Task: estimate the r²SCAN result for In7AlP8 (F-43m).
Answer: phonon thermal conductivity κ_ph in the direction where it is highest, from the Boltzmann equation with r2SCAN at 300 K 36.78 W m-1 K-1 and r2SCAN gain in phonon thermal conductivity at 300 K with all elements monoisotopic 0.9 %

In the lab, InSb (F-43m) shows a thermal conductivity of 18 W/(m K) (zincblende, 298 K).
Task: estimate the r²SCAN+rVV10 result for InSb (indium monoantimonide) (temperature: 300).
Answer: phonon thermal conductivity κ_ph in the direction where it is highest, from the Boltzmann equation with r2SCAN at 300 K 15.75 W m-1 K-1, isotope-pure κ_ph at T = 300 K, averaged over directions (BTE, r2SCAN) 15.87 W m-1 K-1, relative weight of four-phonon processes in the scattering of heat-conducting phonons at 300 K (r2SCAN Boltzmann transport) 24.0 %, phonon mean free path at 50% cumulative lattice thermal conductivity at 300 K (BTE, r2SCAN) 343.0 nm, lattice thermal conductivity along the a axis at 300 K from the Boltzmann transport equation with r2SCAN 15.75 W m-1 K-1 and lattice thermal cond. κ_latt ∥ b (T = 300 K, r2SCAN, Boltzmann eq.) 15.75 W m-1 K-1

Q: What does r²SCAN give for LiAg₃O₄ (P-1, #2) (temperature: 300) (remark: without scattering by electrons; metallic, and in good metals electrons carry most of the heat; the lattice part leaves out scattering by electrons, so may be too high)?
A: The phonon thermal conductivity κ_ph in the direction where it is highest, from the Boltzmann equation with r2SCAN at 300 K is 7.44 W m-1 K-1, the isotope-pure κ_ph at T = 300 K, averaged over directions (BTE, r2SCAN) is 6.25 W m-1 K-1, the lattice thermal conductivity along the a axis at 300 K from the Boltzmann transport equation with r2SCAN is 5.12 W m-1 K-1, the lattice thermal cond. κ_latt ∥ b (T = 300 K, r2SCAN, Boltzmann eq.) is 6.74 W m-1 K-1 and the lattice contribution to the c-axis thermal conductivity at 300 K from Boltzmann transport theory at the r2SCAN level is 6.92 W m-1 K-1.

Task: estimate the r²SCAN result for AlSiCN (P3m1).
Answer: phonon thermal conductivity κ_ph in the direction where it is highest, from the Boltzmann equation with r2SCAN at 300 K 335.00 W m-1 K-1

Task: estimate the r²SCAN+rVV10 result for Zn₂SiTe₄ (I-4, #82) (temperature: 300).
Answer: phonon thermal conductivity κ_ph in the direction where it is highest, from the Boltzmann equation with r2SCAN at 300 K 6.08 W m-1 K-1, isotope-pure κ_ph at T = 300 K, averaged over directions (BTE, r2SCAN) 5.61 W m-1 K-1, relative weight of four-phonon processes in the scattering of heat-conducting phonons at 300 K (r2SCAN Boltzmann transport) 8.2 %, phonon mean free path at 50% cumulative lattice thermal conductivity at 300 K (BTE, r2SCAN) 70.5 nm, lattice thermal conductivity along the a axis at 300 K from the Boltzmann transport equation with r2SCAN 6.08 W m-1 K-1 and lattice thermal cond. κ_latt ∥ b (T = 300 K, r2SCAN, Boltzmann eq.) 6.08 W m-1 K-1

Q: What does r²SCAN give for half-Heusler TiPdSn (F-43m, #216)?
A: The phonon thermal conductivity κ_ph in the direction where it is highest, from the Boltzmann equation with r2SCAN at 300 K is 14.53 W m-1 K-1.

Task: estimate the r²SCAN result for Au₂O₃ (gold sesquioxide) (Fdd2, #43).
Answer: phonon thermal conductivity κ_ph in the direction where it is highest, from the Boltzmann equation with r2SCAN at 300 K 51.10 W m-1 K-1

Q: What does r²SCAN+rVV10 give for ZrSnSe₄ (P-3m1, #164) (temperature: 300)?
A: The phonon thermal conductivity κ_ph in the direction where it is highest, from the Boltzmann equation with r2SCAN at 300 K is 9.95 W m-1 K-1, the isotope-pure κ_ph at T = 300 K, averaged over directions (BTE, r2SCAN) is 7.20 W m-1 K-1, the relative weight of four-phonon processes in the scattering of heat-conducting phonons at 300 K (r2SCAN Boltzmann transport) is 5.7 %, the phonon mean free path at 50% cumulative lattice thermal conductivity at 300 K (BTE, r2SCAN) is 40.6 nm, the lattice thermal conductivity along the a axis at 300 K from the Boltzmann transport equation with r2SCAN is 9.95 W m-1 K-1 and the lattice thermal cond. κ_latt ∥ b (T = 300 K, r2SCAN, Boltzmann eq.) is 9.95 W m-1 K-1.

Q: What does r²SCAN give for MgHgTe2 (I-42d) (temperature: 300)?
A: The phonon thermal conductivity κ_ph in the direction where it is highest, from the Boltzmann equation with r2SCAN at 300 K is 0.81 W m-1 K-1, the isotope-pure κ_ph at T = 300 K, averaged over directions (BTE, r2SCAN) is 0.81 W m-1 K-1, the relative weight of four-phonon processes in the scattering of heat-conducting phonons at 300 K (r2SCAN Boltzmann transport) is 30.6 %, the phonon mean free path at 50% cumulative lattice thermal conductivity at 300 K (BTE, r2SCAN) is 41.2 nm, the lattice thermal conductivity along the a axis at 300 K from the Boltzmann transport equation with r2SCAN is 0.79 W m-1 K-1 and the lattice thermal cond. κ_latt ∥ b (T = 300 K, r2SCAN, Boltzmann eq.) is 0.79 W m-1 K-1.

Q: What does r²SCAN give for Cu2ZnSiTeSe3 (Cm)?
A: The phonon thermal conductivity κ_ph in the direction where it is highest, from the Boltzmann equation with r2SCAN at 300 K is 5.51 W m-1 K-1.

Q: What does r²SCAN give for ZnAlSbTe (R3m, #160)?
A: The phonon thermal conductivity κ_ph in the direction where it is highest, from the Boltzmann equation with r2SCAN at 300 K is 16.05 W m-1 K-1.

Q: What does r²SCAN give for Y₂BeO₄ (Pnma, #62)?
A: The phonon thermal conductivity κ_ph in the direction where it is highest, from the Boltzmann equation with r2SCAN at 300 K is 5.78 W m-1 K-1.